Computed values

According to r2SCAN+rVV10, the (110) surface plane of AsRhZr in F-43m (4.3 Å film) (remark: doubtful: it includes the strain energy of another functional's geometry) has a surface energy per unit area of 1.93 J m⁻².
At the DFT-HSE06 level, the (001) surface of Ru6Al5P in Immm (12.5 Å film) (remark: doubtful: it includes the strain energy of another functional's geometry) shows a surface energy per unit area of 2.59 J m⁻².
At the DFT-r2SCAN level, the (001) surface plane of HKSe3 in P-1 (6.3 Å film) (remark: doubtful: it includes the strain energy of another functional's geometry) shows a surface energy per unit area of 0.17 J m⁻².
At the DFT (LDA) level, the (11-20) surface plane of CdMgSe3Zn in P3m1 (10.4 Å film) (remark: doubtful: it includes the strain energy of another functional's geometry) shows a surface energy per unit area of 0.46 J m⁻².
According to SevenNet-l3i5 (machine-learned potential), the (11-20) surface of CdHgO2 in R-3m (3.5 Å film) has a surface energy per unit area of 0.28 J m⁻².
At the EAM (force field) level, the (110) surface of W4Pt5Cu in P4/mmm (7.7 Å film) shows a surface energy per unit area of 2.33 J m⁻².
At the PET-MAD-S 1.6 (machine-learned potential) level, the (11-20) surface plane of BaBiCu in P-6m2 (9.3 Å film) shows a surface energy per unit area of 0.71 J m⁻².
According to DFT-r2SCAN, the (100) surface plane of CoMnZn2 in I4/mmm (7.3 Å film) has a surface energy per unit area of 1.66 J m⁻².
According to DFT-HSE06, the (001) surface plane of F6MnTi in Fm-3m (15.8 Å film) has a surface energy per unit area of 0.25 J m⁻².
According to SOGGA, the (10-10) surface of SrAgCu2Sb2 in P-3m1 (15.2 Å film) (remark: doubtful: it includes the strain energy of another functional's geometry) has a surface energy per unit area of 0.90 J m⁻².
According to DFT-PBEsol, the (110) surface of In5AlAs3Sb3 in Amm2 (8.2 Å film) (remark: doubtful: the cells may differ in a second way, such as a distortion that only some of them made, so their differences needn't come from the stated change) has a surface energy per unit area of 0.43 J m⁻².
At the WC level, the (11-20) surface plane of Al2O6PbZr in P-3m1 (5.2 Å film) (remark: doubtful: it includes the strain energy of another functional's geometry) shows a surface energy per unit area of 0.85 J m⁻².
According to PET-OMat-S (machine-learned potential), the (10-10) surface of Sc2SnN in P63/mmc (14.1 Å film) (remark: doubtful: the cell's symmetry or starting geometry may have kept it from a lower structure) has a surface energy per unit area of 1.34 J m⁻².
According to SevenNet-l3i5 (machine-learned potential), the (100) surface of LaIrGeN in P4/nmm (6.0 Å film) has a surface energy per unit area of 1.17 J m⁻².
According to MACE-MPA-0 (machine-learned potential), the (110) surface plane of Al4Ir5W in P4/mmm (8.2 Å film) has a surface energy per unit area of 2.18 J m⁻².
At the r2SCAN+rVV10 level, the (100) surface plane of CrRu2 in C2/m (18.5 Å film) shows a surface energy per unit area of 3.25 J m⁻².
At the HSE03+SOC level, the (110) surface plane of Cr2TaW in Fm-3m (8.6 Å film) (remark: doubtful: it includes the strain energy of another functional's geometry) shows a surface energy per unit area of 3.44 J m⁻².
According to DFT-HSE06, the (110) surface plane of CuHfSc in I4mm (8.9 Å film) (remark: doubtful: it includes the strain energy of another functional's geometry) has a surface energy per unit area of 1.41 J m⁻².
At the DFT-HSE06 level, the (110) surface plane of C2WY in Pnma (7.2 Å film) (remark: doubtful: it includes the strain energy of another functional's geometry) shows a surface energy per unit area of 2.46 J m⁻².
At the DFT-r2SCAN level, the (101) surface of CrIr in P4/mmm (4.3 Å film) (remark: doubtful: the cells may be in different spin or electronic states, so their differences needn't come from the stated change) shows a surface energy per unit area of 2.39 J m⁻².
According to DFT-PBEsol, the (10-10) surface plane of CoPt2 in P-62m (18.9 Å film) has a surface energy per unit area of 2.09 J m⁻².
According to DFT-PBEsol, the (010) surface plane of C4HfNbTi2 in Cm (6.3 Å film) has a surface energy per unit area of 3.72 J m⁻².
At the DFT (LDA) level, the (11-20) surface of MgZnIn in P-6m2 (11.6 Å film) (remark: doubtful: it includes the strain energy of another functional's geometry) shows a surface energy per unit area of 0.77 J m⁻².
At the r2SCAN+SOC level, the (100) surface plane of Ga2MoNb2 in P4/mbm (13.5 Å film) (remark: doubtful: it includes the strain energy of another functional's geometry) shows a surface energy per unit area of 2.59 J m⁻².
According to EAM (force field), the (001) surface plane of AuZr8 in I4/mmm (8.4 Å film) has a surface energy per unit area of 1.30 J m⁻².
According to HISS, the (11-20) surface plane of Bi2La3S in P-3m1 (8.9 Å film) (remark: doubtful: it includes the strain energy of another functional's geometry) has a surface energy per unit area of 0.88 J m⁻².
At the SG4 level, the (100) surface plane of tetragonal zircon BiO4V (7.3 Å film) (remark: doubtful: it includes the strain energy of another functional's geometry) shows a surface energy per unit area of 0.29 J m⁻².
According to WC, the (110) surface plane of Bi2InY in P4/mmm (5.9 Å film) (remark: doubtful: it includes the strain energy of another functional's geometry) has a surface energy per unit area of 0.50 J m⁻².
At the MACE-MPA-0 (machine-learned potential) level, the (010) surface plane of CNTa4 in C2/m (6.2 Å film) shows a surface energy per unit area of 2.67 J m⁻².
According to DFT-r2SCAN, the (10-10) surface plane of Ba2MgSn6 in P-3m1 (6.0 Å film) has a surface energy per unit area of 0.41 J m⁻².
At the PET-MAD-S 1.6 (machine-learned potential) level, the (100) surface plane of CaCl3Rb in P4/mbm (3.7 Å film) shows a surface energy per unit area of 0.32 J m⁻².
According to PET-OMAD-S (machine-learned potential), the (110) surface plane of BrClPb in Pnma (7.8 Å film) has a surface energy per unit area of 0.17 J m⁻².